First-principles data

amorphous WO3 with 4.1 OH per nm² (a model of tungsten's native oxide), reaction O-H* + Hf(NMe2)4 → O-Hf(NMe2)3* + HNMe2 (Hf(NMe2)4 = tetrakis(dimethylamido)hafnium) at a full inhibitor layer of bis(dimethylamino)dimethylsilane (bound by SiMe2(NMe2)2 + 2 H* → SiC4H13N* + C2H7N; 2.0 per nm²), less one molecule per cell,, 1.46 nm² cell, gas at 10 Pa by transition-state theory on r²SCAN+rVV10 (remark: not checked against measurements; from a constrained structure, not a true saddle; one patch of a glass that a learned potential made; the true top may be higher; with estimated vibrations) -> log10 of the net rate per site in s⁻¹, ignoring competing reactions (150 °C) -5.5, log10 of the net rate per site in s⁻¹, ignoring competing reactions (250 °C) -5.5, log10 of the net rate per site in s⁻¹, ignoring competing reactions (350 °C) -5.4
a-Si3N4 slab terminated by NH2 (4.3 nm⁻²) and NH (4.3 nm⁻²), reaction N-H* + WCl5 → N-WCl4* + HCl at a full inhibitor layer of acetylacetone (enol) (bound by Hacac + NH2* → C5H7O2* + NH3; 3.4 per nm²), less one molecule per cell,, at a gas pressure of 10 Pa, in a 1.16 nm² simulation cell by transition-state theory on rev-vdW-DF2//r²SCAN+rVV10 (remark: not checked against measurements; from a constrained structure, not a true saddle; its edge-sharing tetrahedra may be unusually reactive; one patch of a glass that a learned potential made; the slab has a lower form; the true top may be higher; with estimated vibrations) -> log10 of the net rate per site in s⁻¹, ignoring competing reactions (250 °C) -7.3, log10 of the net rate per site in s⁻¹, ignoring competing reactions (400 °C) -5.5, log10 of the net rate per site in s⁻¹, ignoring competing reactions (550 °C) -4.8
OH-terminated amorphous Al2O3 (7.2 OH nm⁻²), reaction HfCpCl3 → Hf(C5H5)Cl2* + Cl* (with one of the surface's OH pulled off it and onto the Hf in the product's settled form; HfCpCl3 = trichloro(cyclopentadienyl)hafnium), at a gas pressure of 10 Pa, in a 1.11 nm² simulation cell by transition-state theory on rev-vdW-DF2//r²SCAN+rVV10 (remark: this method missed its lab check on sticking probabilities; includes a surface proton's move; one patch of a glass that a learned potential made; other bonds change too; the product can fall back, so it assumes a further step that takes 1 s; the saddle may be that of another motion; the slab has a lower form) -> log10 of the net rate per site in s⁻¹, ignoring competing reactions (150 °C) -4.5, log10 of the net rate per site in s⁻¹, ignoring competing reactions (250 °C) -4.8, log10 of the net rate per site in s⁻¹, ignoring competing reactions (350 °C) -6.4, log10 of the net rate per site in s⁻¹, ignoring competing reactions (450 °C) -7.6
bare (110) face of tungsten, reaction [C8H17O3P]H* + HfCp(NMe2)3 → [C8H17O3P]Hf(C5H5)(NMe2)2* + HNMe2 (HfCp(NMe2)3 = (cyclopentadienyl)tris(dimethylamido)hafnium) at a full inhibitor layer of octylphosphonic acid (bound by OctPO3H2 → PC8H18O3* + ½ H2; 5.4 per nm²), less one molecule per cell,, at a gas pressure of 10 Pa, in a 1.48 nm² simulation cell by transition-state theory on rev-vdW-DF2//r²SCAN+rVV10 (remark: not checked against measurements; from a constrained structure, not a true saddle; the final products' energy is unknown; the reference layer relaxed to a lower form; with estimated vibrations) -> log10 of the net rate per site in s⁻¹, ignoring competing reactions (150 °C) -91.3, log10 of the net rate per site in s⁻¹, ignoring competing reactions (250 °C) -75.2, log10 of the net rate per site in s⁻¹, ignoring competing reactions (350 °C) -64.3